compound  symmetry  case  method  remark  result
reaction Mo(C6H6)2* → Mo(cyclo[CCHCHCHCHCH])(C6H6)* + H* on Mo(110) precovered with 11.4 O per nm²  -  surface cell area 1.75 nm²  optB88-vdW//rev-vdW-DF2  this method puts whole depositions too far uphill; includes a transfer of charge that depends on the cell, and is probably overstated; the layer rearranges into a higher form than its reference, and a lower one may exist; the layer has a lower arrangement that the search missed  reaction energy (each species adsorbed separately) -1.15 eV
orthorhombic strontium bismuth tantalate  Cmc21  Sn incorporated on the Bi sublattice  HSE06  not checked against measurements  highest stable charge 1 e; lowest stable charge -1 e
Σ43 (335)[1-10] symmetric tilt grain boundary in rock-salt HfN  -  -  RPBE  not checked against measurements  work of separation 2.19 J/m²
gaseous pivalic acid (tBuCOOH)  -  O atom (bonded to H and C), isolated molecular species  HSE06 ΔSCF on r²SCAN+rVV10 geometries  -  core-level O 1s binding energy (from the vacuum level, calibrated to one measured line) 539.84 eV; core-level O 1s binding-energy shift (relative to O bonded to 2 H in gaseous H2O) -0.06 eV
zinc-blende boron phosphide  -  Ni incorporated on the B sublattice  HSE06  this method missed its lab check  highest stable charge 1 e
gas-phase protolysis Ru(EtCp)(dmpd) + HCl → Ru(EtCp)Cl + Hdmpd  -  Hdmpd: 2,4-dimethyl-1,3-pentadiene, dmpd: 2,4-dimethylpentadienyl  PW6B95-D3(BJ)//ωB97X-D3(BJ)  the same calculation in ωB97M-V missed its lab check on transition metals' reaction enthalpies  reaction enthalpy at 298 K 101.6 kJ/mol
adsorbed methanol (MeOH) on the bare (110) facet of RuAl  -  molecularly adsorbed at 1.00 per nm²  rev-vdW-DF2  the same calculation in r2SCAN+rVV10 missed its lab check  adsorption energy (negative if bound) -0.70 eV
amorphous InGaZnO4 cooled from the melt at 3 K/ps  -  O atom (bonded to 1 In, 2 Ga and 1 Zn at 1.93 to 2.40 Å), quenched sample no. 4, free of defects  r²SCAN with semicore states  such values missed their lab check; a learned potential made the glass  quadrupole coupling C_Q of ¹⁷O -2.67 MHz
La2CCl  R-3m  r2SCAN structure  r²SCAN + Boltzmann transport with a constant mean free path  this method missed its lab check; so anisotropic that a polycrystal's value can lie far from the mean  apparent carrier density from the size of the mean Hall coefficient at 295 K 1.75 ×10²² cm⁻³; Hall mobility at 295 K per nm of mean free path 1.65 cm²/(V s)
hydroxylated anatase TiO2 (001) (4.7 terminal OH nm⁻²) loaded with 4.7 HCl nm⁻²  -  1.28 nm² surface cell  r²SCAN+rVV10  -  number of broken back bonds in the cell 0.0
alumina  -  struck O lattice atom, corundum structure, PKA coordinated by 4 Al, 190-atom supercell, T = 0 K, recoil direction about 3° from [0001] and 49° from the direction to a bonded neighbor, impact parameter 0.3 Å with the O atom 4.3 Å ahead, single trajectory at a PKA energy of 35.7 eV  HSE06 on r²SCAN geometries  not checked against measurements  energy stored in the relaxed damage 11.24 eV
a single Si adatom on bare CoSi2(111), ending in a Si-Co-Si trilayer  -  -  RPBE  not checked against measurements  adsorption energy from the free atom (negative if bound) -4.495 eV
isolated neutral Na–Os atom pair  -  lowest-energy state found, separate α and β spatial orbitals  scalar-relativistic Hartree-Fock  unlike r2SCAN's  net number of unpaired spins (0.5 Å apart) 3; net number of unpaired spins (0.9 Å apart) 1; net number of unpaired spins (1 Å apart) 3; net number of unpaired spins (1.6 Å apart) 3
HF(ads) on Cu(111)  -  -  optB88-vdW//rev-vdW-DF2  the same calculation in rev-vdW-DF2 missed its lab check  adsorption energy (negative if bound) -0.17 eV
clean TiN(100) versus amorphous SiO2 with a surface OH density of 4.1 per nm²  -  initial uptake of tricarbonyl(trimethylenemethane)ruthenium after the inhibitor acetylacetone (enol) (100 Pa; a full layer wherever it stays), p_precursor = 10 Pa  transition-state theory on rev-vdW-DF2//r²SCAN+rVV10 (no better than guessing on published processes)  this method missed its lab check on sticking probabilities; first steps on ideal surfaces, not a film's selectivity; one patch of a glass that a learned potential made; the reference surface relaxed to a lower form; the slab has a lower form; this approach missed its lab check on selectivity; uptake on TiN(100) may be too low  log10 of the uptake rate on TiN(100) over that on SiO2 (150 °C) -35.8
ZrCp(NMe2)3 adsorbed on bare Si(100), with buckled dimers (p(2×2))  -  coverage 0.85 per nm², intact  r²SCAN+rVV10  partly dissociated, with a bond stretched by over 18%  deformation energy of the surface 0.90 eV; deformation energy of the adsorbate 2.89 eV; interaction energy of the deformed adsorbate and surface -7.35 eV; nonlocal dispersion term of the adsorption energy -0.91 eV
the aqueous half-reaction [MoO(OH)3(H2O)] + H2O + e⁻ ⇌ [Mo(OH)5(H2O)]⁻  -  -  PBE0-D3(BJ)/SMD//B3LYP-D4 with no outer waters and a literature proton hydration energy  the same calculation in ωB97M-V/SMD missed its lab check; the method's mean absolute error on like measurements is 0.38 V  standard reduction potential vs SHE -1.19 V
TaCl5 adsorbed on Ru(0001), with a quarter layer of O in hcp hollows (2×2)  -  coverage 0.99 per nm², intact  r²SCAN+rVV10  -  net Bader charge on the adsorbate -0.22 e; work function change on adsorption 0.45 eV
N2* on Si-terminated PtSi(011) (setting with b < a < c)  -  -  detailed balance with unit sticking on optB88-vdW//rev-vdW-DF2  the same calculation in rev-vdW-DF2 missed its lab check on binding energies  log10 of the desorption rate constant in s⁻¹ (200 °C) 11.9; log10 of the desorption rate constant in s⁻¹ (300 °C) 12.0; log10 of the desorption rate constant in s⁻¹ (400 °C) 12.0
amorphous In-Ga-O with In:Ga = 1:1  -  In atom (bonded to 7 O; to 6 O without the defect; 3.15 Å from the defect) at an O vacancy holding one H (charge +1; as H on metal; the missing O was bonded to 2 In and 2 Ga; nearest metals In at 2.2 Å, Ga at 2.4 Å, Ga at 2.4 Å, In at 2.8 Å and Ga at 3.4 Å)  HSE06 on r²SCAN geometries  such values missed their lab check, which had only other elements; a learned potential made the glass  quadrupole coupling C_Q of ¹¹⁵In -241 MHz
gas-phase dissociative ionization e⁻ + Si(OMe)(OEt) → Si(OMe)⁺ + OEt + 2 e⁻  -  -  B2GP-PLYP-D3(BJ)//ωB97X-D3(BJ)  not checked against measurements; a structure keeps a stray imaginary mode  thermochemical threshold energy at 0 K 10.90 eV
HN(CH3)2 adsorbed on Ni-terminated δ-Ni2Si(100) (axes b < a < c)  -  -  r²SCAN+rVV10//rev-vdW-DF2  the same calculation in rev-vdW-DF2 missed its lab check  adsorption energy (negative if bound) -1.70 eV; formation energy (against CH4(g), NH3(g) and H2(g)) 0.42 eV
gas-phase dissociative electron attachment e⁻ + MoCpCl2 → MoCl2⁻ + Cp  -  -  B2GP-PLYP-D3(BJ)//ωB97X-D3(BJ)  not checked against measurements  thermochemical threshold energy at 0 K 1.60 eV
nitrogen-decorated oxygen vacancy close to the a-Al2O3/bixbyite-In2O3(001) interface  -  depth in a-Al2O3 = 0.1 Å, relative to interface 1  HSE06  one site in one model  net spin moment (charge state 0) 1 μB; length of the N atom's shortest bond, to Al (charge state 0) 1.846 Å; intrinsic atomic orbital (IAO) charge of the N atom (charge state 0) -0.80 e; largest Hirshfeld spin of one atom, on N (charge state 0) 0.61 μB